Fe₄RuSi₇ (space group Amm2, no. 38), distant pair by r²SCAN => shortest Ru···Ru pair distance d_min 3.764 Å